First-principles data

Al$_2$CaAs$_2$ [R$\bar{3}$m, rhombohedral], with the lattice vectors of CaIn$_2$As$_2$; LDA (remark: doubtful: the gap is so narrow that the bands may be crossed or inverted); calculated direct band gap: 0.092 eV
CdGe$_2$Cl$_6$ [C2/m, monoclinic]; r2SCAN+rVV10; E$_f$: -1.07 eV/atom